DFT (PBEsol) predicts that the (11-20) surface of LiBaP [P-6m2] (4.4 Å film) has a surface energy of 0.54 J/m^2. PET-MAD-S 1.6 (machine-learned potential) predicts that the (100) facet of SnCu$_2$Sc$_2$ [P4/mbm] (10.6 Å film) has a surface energy of 1.56 J/m^2. DFT (PBEsol) gives the (100) surface of Zn5S3Se2 [Imm2] (3.9 Å film) a surface energy of 0.39 J/m^2. HSEsol gives the (001) facet of ZnAg$_4$ [C2/m] (9.0 Å film) (remark: doubtful: it includes the strain energy of another functional's geometry) a surface energy of 1.20 J/m^2. EAM (force field) predicts that the (100) surface of PtPd2Ag6 [C2/m] (16.9 Å film) has a surface energy of 1.32 J/m^2. r2SCAN meta-GGA predicts that the (100) facet of Zn$_2$CdS$_3$ [Imm2] (5.8 Å film) has a surface energy of 0.54 J/m^2. PET-OMAD-S+D3(BJ) (machine-learned potential) predicts that the (010) facet of Sc$_2$Te$_3$ [Immm] (17.3 Å film) has a surface energy of 0.69 J/m^2. r2SCAN meta-GGA predicts that the (010) facet of InCuAg$_4$ [Amm2] (5.9 Å film) has a surface energy of 0.81 J/m^2. r2SCAN meta-GGA predicts that the (11-20) facet of Co$_4$Rh$_3$ [R3m] (6.5 Å film) (remark: doubtful) has a surface energy of 2.32 J/m^2. r2SCAN meta-GGA gives the (001) facet of BiAgSr [P4/nmm] (22.5 Å film) a surface energy of 0.36 J/m^2. DFT (PBEsol) gives the (10-10) facet of GaCu$_2$RuSc$_4$ [R-3m] (3.9 Å film) a surface energy of 1.66 J/m^2. SCAN gives the (100) facet of SnPb$_2$SSe$_2$ [Imm2] (4.2 Å film) (remark: doubtful: it includes the strain energy of another functional's geometry) a surface energy of 0.21 J/m^2. SOGGA gives the (110) surface of Ba3Ga2Si4 [C2/m] (7.9 Å film) (remark: doubtful: it includes the strain energy of another functional's geometry) a surface energy of 0.83 J/m^2. r2SCAN+SOC predicts that the (001) surface of Sr4IrPd [C2/c] (12.8 Å film) (remark: doubtful: it includes the strain energy of another functional's geometry) has a surface energy of 0.39 J/m^2. r2SCAN+rVV10 gives the (10-10) facet of TiTl$_2$LiCl$_6$ [R-3] (6.0 Å film) (remark: doubtful: it includes the strain energy of another functional's geometry) a surface energy of 0.33 J/m^2. DFT-LDA gives the (101) facet of Rb$_2$PoCl$_6$ [I4/m] (11.9 Å film) (remark: doubtful: it includes the strain energy of another functional's geometry) a surface energy of 0.09 J/m^2. MACE-MPA-0 (machine-learned potential) predicts that the (110) facet of Ni$_4$CoFe$_2$ [I4/mmm] (7.0 Å film) has a surface energy of 2.71 J/m^2. DFT (PBEsol) predicts that the (100) facet of ordered MgS$_{0.8}$Se$_{0.2}$ [I4/mmm] (5.6 Å film) has a surface energy of 1.09 J/m^2. DFT (PBEsol) gives the (100) surface of GdAlO3 perovskite [Pnma] (8.0 Å film) a surface energy of 1.56 J/m^2. HISS gives the (10-10) surface of MgCu3Ga2 [P63/mmc] (3.6 Å film) (remark: doubtful: it includes the strain energy of another functional's geometry) a surface energy of 1.30 J/m^2. DFT (PBEsol) gives the (110) surface of NbRu2Al [P4/mmm] (4.4 Å film) a surface energy of 2.48 J/m^2. r2SCAN meta-GGA gives the (010) surface of Ti2HfMoC4 [C2/m] (6.2 Å film) a surface energy of 3.28 J/m^2. MACE-MPA-0 (machine-learned potential) predicts that the (010) facet of FeMnS$_3$ [P2$_1$/m] (8.1 Å film) has a surface energy of 0.47 J/m^2. HSE06 hybrid DFT gives the (100) facet of Sn$_3$Ir$_2$ [C2/c] (9.9 Å film) (remark: doubtful: it includes the strain energy of another functional's geometry) a surface energy of 1.08 J/m^2. DFT (PBEsol) predicts that the (001) facet of Sn$_2$PdLa [Cmcm] (9.3 Å film) has a surface energy of 0.90 J/m^2. vdW-DF gives the (11-20) facet of Ga$_2$Cu$_2$ScCa [P-3m1] (8.6 Å film) (remark: doubtful: it includes the strain energy of another functional's geometry) a surface energy of 1.38 J/m^2. MACE-MPA-0 (machine-learned potential) predicts that the (11-20) facet of Zn$_2$Hg$_2$S$_3$Te [P3m1] (4.0 Å film) has a surface energy of 0.07 J/m^2. r2SCAN meta-GGA predicts that the (11-20) surface of La2PAs [R-3m] (8.5 Å film) has a surface energy of 1.19 J/m^2. rev-vdW-DF2 predicts that the (110) facet of Zn$_5$Pd [Amm2] (7.0 Å film) (remark: doubtful: it includes the strain energy of another functional's geometry) has a surface energy of 0.80 J/m^2. MACE-MPA-0 (machine-learned potential) predicts that the (100) facet of AuV$_8$ [I4/mmm] (8.9 Å film) has a surface energy of 2.58 J/m^2. HSE06 hybrid DFT gives a (010)-oriented WNbHf₂C₄ surface [C2/m, no. 12] (6.3 Å thick layer) (remark: doubtful: it includes the strain energy of another functional's geometry) a surface energy of 3.35 J/m^2. rev-vdW-DF2 gives the (100) facet of SnPbSe$_2$ [P4/nmm] (6.5 Å film) (remark: doubtful: it includes the strain energy of another functional's geometry) a surface energy of 0.54 J/m^2.